Within r²SCAN+rVV10, the band of the wag of CH2 bonded to C and N (mixed with the umbrella of CH3 bonded to C; 4 modes per cell) at the reacting site after the step Hf(NEtMe)4 → Hf(NEtMe)3* + NEtMe* on bare α-quartz SiO2(0001), closed by siloxane bridges (A_cell = 1.4 nm²) (remark: the product may have lower forms) is found to have a share of the named motion in the band of 54 %.